{"formula": "AuO2", "sg": "P42/mnm", "xc": "DFT (r2SCAN)", "density [g/cm³]": 10.73, "energy above competing phases [meV/atom]": 231, "cohesive energy [eV/atom]": 2.93, "states at Fermi level [per eV per atom]": 0.28}
{"formula": "ThAlGa₃BaN₆", "sg": "P1", "xc": "r²SCAN, of the electrons alone, at long wavelengths", "birefringence": 0.074, "refractive index": 2.477}
{"formula": "InCd₁₄Na", "sg": "Amm2", "xc": "DFT (r2SCAN)", "density [g/cm³]": 7.97, "energy above competing phases [meV/atom]": 37, "cohesive energy [eV/atom]": 1.16, "states at Fermi level [per eV per atom]": 0.28}
{"formula": "Sc₃CoO₆", "sg": "R3̄", "xc": "DFT (r2SCAN)", "calculated least direct gap [eV]": 2.18}